DFT results

formula & symmetry & case & method & result \\
\hline
GdCuOSe & P4/nmm & +0.75% uniaxial strain along [100] & HSE & largest atomic spin magnetic moment 6.932 Bohr magnetons; E$_{strained}$ − E$_{unstrained}$ 0.439 meV/atom; uniaxial stress σ (positive in tension) 1.105 GPa \\
GdAsO4 & I41/amd & +1.12% shear strain between [110] and [001] & GGA-PBEsol & largest atomic spin magnetic moment 6.881 Bohr magnetons; E$_{strained}$ − E$_{unstrained}$ 0.289 meV/atom; τ 0.614 GPa \\